Simulation summary

| Crystal | Space group | System | Method | Remark | Result |
|---|---|---|---|---|---|
| monoclinic NiPtGeSi | P21 | - | PBEsol | - | electronic density of states near the Fermi level (within about 0.2 eV) 0.411 states/eV per atom |
| orthorhombic Re3B | Cmcm | uniaxial strain ε = -1% along [100] | PBE | - | electronic density of states near the Fermi level (within about 0.2 eV) 0.541 states/eV per atom; E_strain 1.638 meV/atom; applied uniaxial stress (σ > 0 for tension) -4.393 GPa |
| Nb2SiC | P4/mmm | +2% biaxial strain in the (001) plane, other dimensions held | PBE+SOC | - | electronic density of states near the Fermi level (within about 0.2 eV) 0.558 states/eV per atom; average Fermi velocity 5.393 10⁵ m/s |
| NbMoS2Se2 | P3m1 | -3.6% biaxial strain in the (0001) plane | PBE | - | electronic density of states near the Fermi level (within about 0.2 eV) 0.480 states/eV per atom |
| Ni2Ge | P63/mmc | - | vdW-DF | - | electronic density of states near the Fermi level (within about 0.2 eV) 0.696 states/eV per atom |
| face-centered cubic platinum | - | pressure: 16 GPa | PBE | - | electronic density of states near the Fermi level (within about 0.2 eV) 1.701 states/eV per atom; average Fermi velocity 4.493 10⁵ m/s |
| monoclinic Cu5Ni | C2/m | under biaxial strain of +2% in the (001) plane, other dimensions fixed | r2SCAN | - | electronic density of states near the Fermi level (within about 0.2 eV) 0.407 states/eV per atom; E_strain 10.18 meV/atom; average in-plane normal stress (+ tensile, − compressive) 7.271 GPa |
| trigonal Ge4SnC3 | P3m1 | - | PBE | - | electronic density of states near the Fermi level (within about 0.2 eV) 0.224 states/eV per atom |
| orthorhombic CoRhRuTa | Pmmm | uniaxial strain ε = +3% along [010] | r2SCAN | - | electronic density of states near the Fermi level (within about 0.2 eV) 0.833 states/eV per atom; average Fermi velocity 3.944 10⁵ m/s |
| δ′-niobium mononitride | P63/mmc | - | LDA | - | electronic density of states near the Fermi level (within about 0.2 eV) 0.313 states/eV per atom; average Fermi velocity 4.129 10⁵ m/s |
| hexagonal B2NAs | P-6m2 | lattice parameters set to B2NP values | r²SCAN+rVV10 | - | electronic density of states near the Fermi level (within about 0.2 eV) 0.002 states/eV per atom |
| moncheite (platinum ditelluride) | - | [0001] axis strained by +3%, remaining dimensions unchanged | LDA | - | electronic density of states near the Fermi level (within about 0.2 eV) 0.427 states/eV per atom; average Fermi velocity 5.345 10⁵ m/s |
| hexagonal PtLa3 | P63/mmc | - | PBE | doubtful | electronic density of states near the Fermi level (within about 0.2 eV) 1.318 states/eV per atom |
| LaCo2GeSi | I4mm | - | revPBE | - | electronic density of states near the Fermi level (within about 0.2 eV) 0.809 states/eV per atom |
| cubic indium(I) oxide (In2O) | Pn-3m | - | PBE | - | electronic density of states near the Fermi level (within about 0.2 eV) 0.514 states/eV per atom |
| MoPt2-type Pt2V | Immm | - | PBE | - | electronic density of states near the Fermi level (within about 0.2 eV) 0.677 states/eV per atom; average Fermi velocity 4.699 10⁵ m/s |